Relaxed structures from a DFT study of these cases:
- C on O's site with added H near the interface of amorphous Al2O3 on amorphous InGaZnO4
- C on O's site near the interface of amorphous Al2O3 on amorphous InGaZnO4

They can include metastable forms and reference structures, such as a clean host or a free molecule. Learned potentials proposed many of the starting structures, and made any amorphous part.

A periodic cell (Al52CGa20In20O157Zn20, charge +1, net moment 1 μB), relaxed in r2SCAN:
270
Lattice="11 0 0 0 11 0 0 0 25.6374" pbc="T T T"
Ga 8.463 3.794 0.341
O 7.683 9.466 0.299
O 0.259 9.97 0.297
In 2.614 3.926 0.534
Zn 3.657 0.515 0.763
Zn 7.311 0.262 1.022
In 3.588 7.68 1.024
O 1.448 7.756 1.028
O 9.074 5.365 1.081
In 0.074 6.145 1.154
In 9.483 9.031 1.162
O 5.932 3.264 1.266
Ga 5.577 5.153 1.356
O 9.104 2.63 1.597
O 3.72 5.347 1.587
O 3.34 9.804 1.64
O 3.15 2.2 1.659
Zn 0.011 2.899 1.715
O 0.463 0.994 1.796
Zn 1.481 9.674 1.89
O 5.681 0.314 2.161
O 0.948 4.472 2.18
O 8.798 10.63 2.497
Ga 5.77 2.071 2.625
O 9.742 7.498 2.573
O 6.438 5.604 2.966
Zn 8.513 5.815 2.96
O 4.508 7.759 3.013
Ga 10.408 0.323 3.144
Ga 2.883 2.025 3.463
Zn 8.829 2.851 3.533
O 0.408 9.72 3.514
In 4.422 9.925 3.483
O 1.19 6.73 3.622
O 7.167 1.971 3.822
O 4.624 2.698 3.943
Ga 1.387 4.872 3.976
Ga 10.845 7.927 4.018
O 2.979 0.345 4.142
O 9.328 4.537 4.234
Zn 5.035 4.739 4.159
Zn 3.04 7.115 4.173
O 1.634 2.988 4.333
In 6.173 7.418 4.361
O 6.21 9.495 4.443
O 10.036 1.489 4.477
In 7.642 10.986 4.466
O 3.224 5.196 4.629
Zn 1.706 10.135 5.006
O 8.052 6.943 5.063
O 3.104 8.808 5.092
Ga 5.715 2.389 5.575
Zn 0.084 2.825 5.621
O 6.236 4.174 5.587
O 0.802 4.846 5.844
O 10.792 8.075 5.805
O 8.979 10.133 5.794
In 8.327 4.997 5.985
O 6.694 0.965 6.127
O 5.149 6.788 6.112
In 2.743 4.025 6.405
O 4.106 2.303 6.585
In 8.786 8.228 6.72
O 1.014 10.679 6.743
Zn 0.345 6.45 6.768
In 3.963 8.246 6.949
In 9.96 0.441 7.075
Zn 2.749 0.862 7.073
O 9.705 2.567 7.1
O 1.46 2.487 7.15
Zn 5.668 5.351 7.4
O 9.476 6.243 7.42
O 4.22 10.346 7.36
O 1.873 7.543 7.584
O 7.449 4.45 7.82
O 7.029 8.788 7.821
Ga 0.909 9.135 7.793
In 6.372 10.814 7.818
O 3.979 4.492 8.05
O 10.185 8.916 8.441
O 8.366 0.376 8.489
In 8.014 2.558 8.53
Ga 4.329 2.682 8.543
O 5.999 1.891 8.672
In 0.218 3.063 8.756
Zn 8.551 5.529 9.04
O 3.263 1.139 9.082
O 4.22 8.27 9.088
O 10.852 1.007 9.28
O 5.923 6.052 9.303
O 1.949 9.677 9.318
Ga 3.849 10.163 9.254
O 9.451 3.841 9.65
Zn 2.251 7.547 9.579
In 6.315 8.099 9.657
Zn 1.558 0.477 9.947
O 1.658 3.873 9.997
Ga 9.984 7.935 10.032
O 5.597 10.426 9.984
O 8.313 7.082 10.219
Ga 4.647 5.233 10.311
O 4.48 3.36 10.41
O 0.458 6.914 10.351
In 9.286 0.215 10.461
Zn 5.938 1.455 10.608
O 7.876 1.774 10.691
O 3.149 6.33 10.777
Ga 2.81 2.953 11.19
O 9.727 9.352 11.242
O 2.068 1.329 11.578
In 1.174 5.308 11.564
In 9.134 3.083 11.665
O 3.379 9.303 11.785
Zn 7.446 6.34 11.941
O 5.367 5.869 12.021
Ga 4.188 7.46 11.958
O 5.887 8.405 11.975
Zn 5.052 10.299 12.184
O 5.095 1.221 12.309
O 10.988 3.575 12.263
O 10.021 0.998 12.46
O 8.066 4.637 12.461
O 2.738 4.127 12.591
Ga 0.835 1.216 12.898
Ga 9.766 8.884 13.02
O 8.268 7.733 13.247
Ga 2.269 9.108 13.261
Zn 4.294 4.826 13.389
O 0.522 8.265 13.354
O 3.204 7.339 13.492
O 0.479 5.591 13.565
Ga 5.866 2.004 13.73
O 7.728 2.176 13.774
Ga 6.643 8.434 13.767
O 1.458 10.728 13.826
Al 0.041 3.953 14.046
O 5.812 3.818 14.068
Al 7.686 4.042 14.07
O 6.248 10.19 14.055
O 0.713 2.296 14.353
O 9.475 9.991 14.459
Al 0.611 6.963 14.561
In 9.316 1.119 14.69
O 9.39 3.778 14.812
O 7.405 5.532 15.079
O 3.009 9.21 15.119
O 5.674 7.572 15.214
O 4.041 5.654 15.337
Al 3.555 7.473 15.295
O 5.307 1.429 15.453
O 10.161 7.265 15.502
Al 1.816 10.427 15.565
O 1.893 6.733 15.703
Al 6.205 10.913 15.657
O 3.008 3.338 15.844
Al 5.74 5.639 15.799
O 0.635 4.225 15.919
Al 9.749 8.998 15.899
Al 8.628 6.5 15.962
Al 1.335 2.465 16.068
Al 2.373 5.007 16.056
O 7.869 0.309 16.176
O 2.176 0.94 16.313
O 8.136 8.25 16.286
O 0.351 9.668 16.355
Al 4.531 2.716 16.46
O 10.474 1.895 16.553
Al 9.802 3.627 16.626
O 5.662 4.074 16.834
O 5.495 9.744 16.774
Al 6.46 8.185 16.874
O 8.063 2.888 17.2
O 8.959 5.214 17.157
O 3.866 7.637 17.256
O 6.6 6.358 17.354
Al 7.258 4.41 17.562
Al 7.961 1.211 17.683
Al 4.094 9.299 17.74
O 2.345 5.206 17.838
O 2.62 10.132 17.773
O 4.209 1.869 18.022
O 1.512 2.576 18.044
Al 0.871 9.549 18.066
Al 2.519 1.01 18.163
Al 2.657 6.853 18.322
O 10.364 3.64 18.451
O 1.249 7.876 18.54
O 6.545 0.593 18.559
Al 10.835 1.853 18.596
O 6.728 8.486 18.645
O 10.162 9.129 18.704
O 0.715 0.197 18.778
O 9.27 0.947 18.809
Al 1.2 4.239 18.828
Al 7.207 6.795 19.095
O 7.456 4.781 19.294
Al 9.43 5.017 19.266
O 8.961 6.802 19.273
Al 5.313 1.617 19.369
Al 10.636 7.483 19.395
O 0.226 5.688 19.507
O 4.49 9.363 19.523
Al 6.348 9.972 19.65
Al 9.54 10.444 19.69
O 3.48 6.696 19.888
O 2.878 0.845 20.021
O 0.422 2.006 20.384
O 6.064 2.871 20.439
O 2.146 4.086 20.39
O 5.986 6.444 20.354
O 7.98 10.198 20.384
Al 1.114 0.294 20.591
O 5.404 0.421 20.722
Al 4.807 7.778 20.656
Al 6.218 4.708 20.796
Al 3.691 10.472 20.815
O 2.017 9.66 20.884
O 9.602 4.598 20.966
Al 2.995 5.483 21.089
O 10.87 7.604 21.15
O 10.447 10.563 21.169
O 6.118 8.878 21.301
Al 1.419 2.88 21.512
Al 10.995 5.717 21.588
Al 6.689 1.715 21.747
O 4.484 4.711 21.794
Al 1.501 8.155 21.786
O 1.729 6.31 22.004
O 3.677 8.113 22.021
Al 7.521 9.652 21.958
O 8.275 2.394 22.317
O 7.176 4.902 22.34
O 1.216 0.677 22.421
Al 8.872 4.173 22.475
O 2.849 2.489 22.605
O 0.509 3.932 22.572
O 7.062 0.175 22.778
O 3.897 10.731 22.819
Al 10.89 10.57 22.855
Al 4.268 3.408 22.987
O 5.579 2.187 23.067
O 9.814 5.824 23.061
O 8.479 8.858 23.198
O 0.675 9.014 23.267
Al 2.618 0.905 23.383
Al 3.985 8.92 23.506
Al 5.513 0.216 23.68
Al 9.321 7.306 23.782
Al 8.764 1.726 23.918
Al 6.715 5.561 23.905
O 10.124 0.584 24.14
O 5.615 9.353 24.094
O 9.434 3.477 24.245
Al 0.221 3.929 24.286
O 5.139 6.407 24.328
O 7.645 6.949 24.429
Al 7.17 8.662 24.524
O 4.266 3.636 24.727
O 2.815 8.526 24.685
O 6.948 4.182 24.913
O 2.181 0.5 24.985
Al 1.026 8.547 25.006
Al 5.847 2.648 25.138
O 5.066 0.97 25.175
O 7.542 1.674 25.201
O 1.103 5.156 25.172
O 10.323 7.685 25.179
O 0.691 2.602 25.376
Al 0.527 0.788 25.595
C 5.134 6.534 25.599

A periodic cell (Al52CGa20In20O157Zn20, charge +2), relaxed in r2SCAN:
270
Lattice="11 0 0 0 11 0 0 0 25.6374" pbc="T T T"
O 0.27 10.02 0.23
Ga 8.263 3.529 0.297
In 2.443 3.716 0.309
O 7.637 9.425 0.283
Zn 6.919 0.175 0.715
Zn 3.647 0.654 0.698
C 4.563 6.031 0.94
In 3.755 8.05 0.946
O 1.579 7.959 1.076
In 9.483 9.07 1.136
O 6.017 3.16 1.231
O 8.186 5.184 1.235
O 3.545 5.373 1.22
Ga 6.309 5.107 1.302
In 0.393 6.298 1.324
O 9.162 2.627 1.62
O 3.389 9.994 1.649
O 0.495 0.994 1.75
O 3.124 2.261 1.67
Zn 0.02 2.912 1.676
Zn 1.502 9.887 1.843
O 0.908 4.472 2.238
O 5.736 0.298 2.256
O 9.809 7.412 2.502
O 8.892 10.508 2.598
Ga 5.894 2.066 2.658
Ga 10.447 0.331 3.134
Zn 8.526 5.834 3.115
O 4.519 7.859 3.061
O 6.416 5.631 3.161
Ga 2.939 2.048 3.48
Zn 8.903 2.866 3.541
O 1.211 6.729 3.546
O 0.472 9.729 3.504
In 4.446 9.979 3.565
O 7.257 1.98 3.872
O 4.69 2.676 3.942
Ga 1.394 4.87 4.013
Ga 10.875 7.956 3.974
O 2.975 0.366 4.168
Zn 5.072 4.715 4.221
Zn 3.055 7.15 4.154
O 9.39 4.531 4.312
O 1.713 3.005 4.393
In 6.166 7.433 4.419
In 7.686 10.964 4.447
O 10.124 1.506 4.467
O 6.226 9.503 4.529
O 3.248 5.222 4.567
Zn 1.702 10.137 5.03
O 8.076 6.938 5.072
O 3.09 8.808 5.132
Ga 5.737 2.359 5.617
Zn 0.11 2.819 5.645
O 6.255 4.137 5.664
O 10.795 8.05 5.752
O 9.014 10.147 5.818
O 0.849 4.876 5.863
In 8.338 4.986 6.037
O 6.702 0.919 6.118
O 5.147 6.775 6.15
In 2.769 3.999 6.378
O 4.109 2.273 6.582
In 8.818 8.234 6.723
Zn 0.363 6.475 6.782
O 1.026 10.68 6.765
In 3.963 8.239 6.976
In 9.977 0.446 7.109
Zn 2.761 0.855 7.099
O 9.71 2.571 7.109
O 1.466 2.489 7.167
O 9.502 6.248 7.434
O 4.221 10.335 7.373
Zn 5.676 5.345 7.451
O 1.872 7.564 7.601
O 7.056 8.767 7.829
In 6.391 10.793 7.818
O 7.475 4.469 7.873
Ga 0.939 9.164 7.851
O 3.977 4.475 8.015
O 10.204 8.915 8.438
O 8.377 0.375 8.501
In 8.024 2.563 8.56
Ga 4.338 2.689 8.556
O 6.009 1.895 8.66
In 0.238 3.058 8.782
O 3.284 1.136 9.098
Zn 8.602 5.527 9.08
O 4.226 8.268 9.104
O 10.878 0.987 9.257
O 5.912 6.057 9.333
Ga 3.872 10.161 9.276
O 1.967 9.686 9.358
Zn 2.268 7.534 9.598
O 9.477 3.827 9.67
In 6.326 8.102 9.677
O 5.642 10.411 9.947
Zn 1.58 0.49 9.979
O 1.672 3.878 10.01
Ga 9.996 7.94 10.041
O 8.326 7.089 10.223
O 0.464 6.907 10.339
O 4.487 3.374 10.408
Ga 4.675 5.24 10.387
In 9.308 0.225 10.466
Zn 5.958 1.417 10.596
O 7.885 1.777 10.682
O 3.162 6.335 10.802
Ga 2.826 2.965 11.209
O 9.733 9.358 11.233
O 2.082 1.344 11.598
In 1.179 5.312 11.585
In 9.135 3.063 11.707
O 3.393 9.326 11.796
Zn 7.467 6.359 11.973
Ga 4.198 7.477 11.981
O 5.897 8.418 11.973
O 5.381 5.887 12.065
O 5.116 1.221 12.294
O 10.993 3.587 12.276
Zn 5.044 10.305 12.267
O 10.041 0.998 12.405
O 8.072 4.644 12.451
O 2.753 4.141 12.6
Ga 0.837 1.216 12.91
Ga 9.774 8.912 13.021
O 8.274 7.764 13.238
O 0.52 8.275 13.341
Ga 2.267 9.124 13.272
Zn 4.295 4.833 13.434
O 3.197 7.352 13.494
O 0.474 5.604 13.57
Ga 5.893 2 13.721
O 7.761 2.182 13.743
Ga 6.651 8.442 13.787
O 1.451 10.735 13.842
O 5.825 3.806 14.045
Al 0.022 3.969 14.063
Al 7.679 4.065 14.068
O 6.234 10.199 14.059
O 0.644 2.281 14.367
O 9.473 10.022 14.453
Al 0.601 6.98 14.562
In 9.326 1.147 14.735
O 9.369 3.8 14.822
O 7.385 5.569 15.053
O 3.009 9.225 15.108
O 5.666 7.596 15.218
O 4.044 5.67 15.337
Al 3.554 7.492 15.301
O 5.309 1.444 15.437
O 10.143 7.283 15.489
Al 1.818 10.428 15.596
O 1.889 6.748 15.697
Al 6.193 10.926 15.67
O 2.998 3.351 15.822
Al 5.74 5.676 15.822
O 0.624 4.234 15.911
Al 9.735 9.017 15.893
Al 2.364 5.018 16.045
Al 8.612 6.515 15.96
Al 1.319 2.478 16.077
O 7.86 0.319 16.18
O 2.165 0.96 16.307
O 8.122 8.272 16.275
Al 4.523 2.731 16.449
O 0.331 9.679 16.363
O 10.454 1.913 16.57
Al 9.773 3.641 16.644
O 5.659 4.094 16.825
O 5.481 9.756 16.778
Al 6.456 8.212 16.89
O 8.932 5.224 17.145
O 8.047 2.886 17.201
O 3.858 7.655 17.246
O 6.598 6.383 17.358
Al 7.251 4.407 17.577
Al 7.937 1.212 17.699
O 2.599 10.128 17.735
O 2.319 5.218 17.819
Al 4.085 9.315 17.758
O 4.194 1.876 17.998
O 1.49 2.591 18.035
Al 0.847 9.553 18.079
Al 2.506 1.016 18.162
Al 2.632 6.868 18.291
O 10.331 3.65 18.472
O 1.222 7.875 18.535
O 6.518 0.587 18.556
Al 10.818 1.856 18.598
O 6.734 8.511 18.658
O 10.152 9.136 18.74
O 0.721 0.215 18.767
O 9.256 0.939 18.812
Al 1.172 4.256 18.809
Al 7.204 6.811 19.103
O 7.461 4.773 19.305
Al 9.416 5.029 19.319
O 8.953 6.81 19.297
Al 5.269 1.607 19.369
Al 10.632 7.487 19.434
O 0.204 5.686 19.524
O 4.485 9.382 19.535
Al 6.342 9.989 19.679
Al 9.508 10.446 19.712
O 3.462 6.709 19.844
O 2.908 0.83 20.006
O 2.118 4.098 20.348
O 5.96 6.44 20.318
O 0.407 2.007 20.382
O 6.009 2.863 20.431
O 7.963 10.216 20.445
Al 1.111 0.298 20.582
Al 4.792 7.783 20.614
O 5.446 0.424 20.737
Al 6.167 4.698 20.774
O 1.983 9.668 20.864
Al 3.674 10.453 20.89
O 9.579 4.662 21.046
Al 2.986 5.485 21.027
O 10.893 7.581 21.194
O 10.437 10.557 21.17
O 6.111 8.852 21.317
Al 1.404 2.91 21.483
Al 0.034 5.709 21.642
O 4.454 4.697 21.702
Al 6.556 1.653 21.768
Al 1.56 8.163 21.799
O 1.778 6.307 22.02
O 3.645 8.148 21.964
Al 7.508 9.611 21.999
O 8.215 2.291 22.234
O 7.151 4.901 22.308
O 1.192 0.676 22.418
Al 8.73 4.062 22.42
O 2.828 2.517 22.526
O 0.545 3.969 22.562
O 3.888 10.874 22.723
Al 10.902 10.544 22.837
O 6.96 0.097 22.885
Al 4.225 3.447 22.931
O 5.601 2.348 23.099
O 8.457 8.762 23.231
Al 2.623 0.941 23.311
O 10.015 5.772 23.259
O 0.69 9.005 23.288
Al 4.211 7.945 23.593
Al 5.366 10.859 23.682
Al 8.727 1.673 23.829
Al 6.549 5.631 23.823
O 5.063 6.473 23.884
Al 9.351 7.24 23.884
O 10.099 0.574 24.107
O 5.539 9.121 24.142
O 9.301 3.471 24.172
Al 0.013 4.194 24.203
O 7.683 6.835 24.511
Al 7.144 8.514 24.538
O 2.862 8.365 24.618
O 4.105 3.477 24.709
O 6.727 4.237 24.872
O 2.188 0.663 24.962
Al 5.771 2.632 24.995
Al 1.079 8.568 25
O 5.213 0.807 25.174
O 7.574 1.764 25.185
O 0.56 2.703 25.304
O 1.022 5.212 25.256
O 10.359 7.67 25.288
Al 0.48 0.848 25.507

A periodic cell (Al52CGa20In20O157Zn20, charge +1, net moment 1 μB), relaxed in r2SCAN:
270
Lattice="11 0 0 0 11 0 0 0 25.6374" pbc="T T T"
Ga 8.383 3.726 0.264
O 0.228 9.941 0.263
O 7.525 9.415 0.352
In 2.572 3.963 0.53
Zn 6.919 0.231 0.724
Zn 3.586 0.559 0.726
O 8.969 5.347 1.008
In 3.544 7.604 1.037
O 1.403 7.722 1.049
In 10.967 6.138 1.133
In 9.398 9.07 1.135
O 5.898 3.341 1.241
Ga 5.545 5.262 1.291
O 3.11 2.234 1.649
O 9.092 2.672 1.605
O 3.672 5.4 1.574
O 3.334 9.826 1.62
Zn 0 2.872 1.678
O 0.425 0.96 1.76
Zn 1.466 9.683 1.836
O 5.684 0.356 2.246
O 0.88 4.478 2.191
O 9.695 7.49 2.55
Ga 5.824 2.138 2.605
O 8.837 10.554 2.587
Zn 8.462 5.759 2.884
O 6.4 5.642 2.958
O 4.472 7.768 3.008
Ga 10.423 0.303 3.152
Ga 2.903 2.038 3.455
Zn 8.873 2.85 3.527
O 0.444 9.706 3.506
In 4.388 9.939 3.466
O 1.172 6.739 3.653
O 7.184 2.019 3.839
O 4.64 2.72 3.919
Ga 1.379 4.887 3.961
Ga 10.811 7.935 3.979
Zn 5.029 4.748 4.133
O 2.97 0.367 4.161
O 9.291 4.569 4.225
Zn 3.014 7.134 4.184
O 1.677 3.013 4.351
In 6.147 7.421 4.354
O 6.165 9.49 4.441
In 7.603 10.971 4.385
O 10.092 1.494 4.49
O 3.224 5.217 4.616
Zn 1.692 10.136 5.005
O 8.005 6.975 5.11
O 3.098 8.823 5.099
Ga 5.739 2.399 5.547
Zn 0.112 2.844 5.624
O 6.226 4.197 5.585
O 0.805 4.855 5.845
O 10.755 8.088 5.772
O 8.931 10.153 5.78
In 8.312 5.03 5.978
O 6.688 0.949 6.085
O 5.13 6.802 6.113
In 2.758 4.017 6.366
O 4.128 2.301 6.565
Zn 0.345 6.481 6.731
In 8.787 8.248 6.718
O 0.996 10.689 6.74
In 3.957 8.264 6.946
In 9.944 0.47 7.004
Zn 2.769 0.871 7.062
O 9.725 2.587 7.098
O 1.479 2.492 7.154
O 4.223 10.358 7.349
Zn 5.665 5.361 7.393
O 9.483 6.256 7.415
O 1.857 7.58 7.583
O 7.462 4.46 7.817
O 7.043 8.798 7.831
Ga 0.907 9.174 7.831
In 6.398 10.821 7.788
O 3.978 4.494 8.011
O 8.396 0.394 8.469
In 8.04 2.574 8.539
Ga 4.353 2.699 8.523
O 10.188 8.923 8.465
O 6.026 1.901 8.651
In 0.236 3.071 8.762
Zn 8.572 5.538 9.038
O 3.295 1.15 9.077
O 4.224 8.284 9.075
Ga 3.871 10.178 9.246
O 10.887 1.017 9.272
O 5.926 6.072 9.289
O 1.966 9.704 9.33
Zn 2.268 7.552 9.578
O 9.464 3.843 9.658
In 6.321 8.115 9.663
O 5.637 10.418 9.94
Zn 1.592 0.509 9.959
O 1.657 3.904 10.004
Ga 9.998 7.95 10.066
O 8.328 7.093 10.22
Ga 4.68 5.252 10.335
In 9.335 0.222 10.448
O 4.499 3.384 10.382
O 0.479 6.938 10.378
Zn 5.973 1.421 10.572
O 7.907 1.765 10.68
O 3.18 6.354 10.777
Ga 2.833 2.991 11.177
O 9.747 9.37 11.274
O 2.09 1.374 11.58
In 1.193 5.334 11.602
In 9.149 3.065 11.699
O 3.411 9.318 11.78
O 5.407 5.888 12.024
Zn 7.492 6.362 11.964
Ga 4.221 7.473 11.966
O 5.922 8.421 11.972
Zn 5.07 10.303 12.23
O 5.15 1.22 12.274
O 10.981 3.64 12.29
O 10.06 1.007 12.441
O 8.107 4.655 12.468
O 2.789 4.17 12.568
Ga 0.86 1.243 12.91
Ga 9.801 8.93 13.074
O 8.308 7.769 13.249
Ga 2.296 9.112 13.259
Zn 4.335 4.842 13.415
O 0.543 8.278 13.394
O 3.236 7.352 13.493
O 0.547 5.611 13.628
Ga 5.935 2.007 13.689
O 7.8 2.19 13.76
Ga 6.686 8.449 13.785
O 1.495 10.747 13.807
O 5.864 3.813 14.029
O 6.271 10.205 14.048
Al 0.046 3.987 14.085
Al 7.719 4.078 14.085
O 0.755 2.348 14.344
O 9.513 9.996 14.548
Al 0.64 6.99 14.624
In 9.315 1.109 14.772
O 9.404 3.808 14.861
O 7.439 5.587 15.069
O 3.075 9.243 15.083
O 5.716 7.615 15.23
O 4.105 5.692 15.323
Al 3.614 7.513 15.303
O 5.328 1.449 15.387
Al 1.885 10.455 15.543
O 10.201 7.266 15.59
O 1.956 6.771 15.732
Al 6.192 10.928 15.655
O 3.042 3.374 15.775
Al 5.795 5.712 15.832
O 0.666 4.243 15.991
Al 2.441 5.038 16.049
Al 8.648 6.506 16.029
Al 9.812 9.008 16.021
Al 1.371 2.494 16.056
O 7.83 0.319 16.225
O 2.21 0.973 16.282
O 8.174 8.265 16.328
O 0.453 9.686 16.345
Al 4.582 2.768 16.385
O 10.496 1.875 16.527
Al 9.784 3.582 16.677
O 5.71 4.12 16.786
O 5.529 9.762 16.793
Al 6.507 8.227 16.923
O 8.047 2.838 17.248
O 8.932 5.172 17.198
O 3.94 7.664 17.281
O 6.634 6.4 17.381
Al 7.259 4.365 17.614
O 2.726 10.181 17.747
Al 7.881 1.174 17.77
O 2.505 5.201 17.827
Al 4.174 9.312 17.817
O 4.262 1.941 17.906
O 1.529 2.582 18.035
Al 2.61 1.049 18.112
Al 0.98 9.59 18.053
Al 2.719 6.866 18.325
O 10.321 3.534 18.496
O 10.181 9.102 18.545
Al 10.865 1.797 18.613
O 1.365 7.953 18.554
O 6.464 0.57 18.669
Al 1.183 4.293 18.672
O 6.751 8.518 18.703
O 0.841 0.207 18.822
O 9.294 0.84 18.769
O 0.151 5.741 18.957
Al 7.209 6.808 19.14
Al 9.467 5.051 19.221
O 7.461 4.758 19.335
O 8.948 6.836 19.322
Al 10.692 7.448 19.268
Al 5.077 1.545 19.448
O 4.549 9.353 19.616
Al 9.476 10.314 19.634
Al 6.375 9.977 19.77
O 3.305 0.922 19.886
O 3.455 6.737 19.945
O 1.981 4.204 20.344
O 5.945 6.419 20.347
O 0.459 1.933 20.435
O 5.94 2.845 20.44
O 7.982 10.193 20.483
Al 0.966 0.208 20.699
Al 4.836 7.782 20.733
Al 6.176 4.668 20.771
O 5.52 0.367 20.9
O 2.075 9.75 20.861
Al 3.741 10.489 20.868
O 9.767 4.7 20.954
O 0.059 7.494 21.006
Al 2.968 5.487 21.093
O 10.433 10.389 21.072
Al 1.343 2.983 21.472
O 6.189 8.811 21.45
Al 6.642 1.69 21.711
O 4.418 4.655 21.78
Al 0.04 5.777 21.806
Al 1.615 8.145 21.752
O 3.633 8.178 22.034
O 1.794 6.292 22.127
Al 7.601 9.634 22.111
O 8.235 2.41 22.215
O 7.185 4.917 22.27
Al 8.867 4.195 22.402
O 1.014 0.467 22.515
O 2.739 2.406 22.514
O 0.512 3.988 22.623
O 7.157 0.205 22.942
Al 4.17 3.334 22.949
Al 10.59 10.258 22.856
O 3.83 10.753 22.854
O 9.047 9.085 22.977
O 5.518 2.141 23.074
O 9.785 5.929 23.104
O 0.727 8.861 23.249
Al 2.445 0.839 23.342
Al 3.923 8.937 23.553
Al 5.484 0.229 23.674
Al 9.306 7.478 23.75
Al 8.652 1.643 23.814
Al 6.701 5.669 23.799
O 10.009 0.524 24.148
O 7.591 7.186 24.145
O 9.373 3.476 24.158
O 5.51 9.416 24.159
Al 0.14 3.905 24.313
O 5.157 6.469 24.285
O 4.155 3.556 24.696
O 6.867 4.285 24.849
O 2.809 8.465 24.759
O 2.148 0.52 24.995
Al 0.999 8.485 25.013
Al 5.804 2.731 25.102
Al 6.542 8.318 25.078
O 7.529 1.831 25.199
O 1.026 5.138 25.193
O 10.25 7.699 25.232
O 5.179 0.94 25.265
O 0.616 2.572 25.359
Al 0.433 0.755 25.526
C 5.408 6.766 25.627
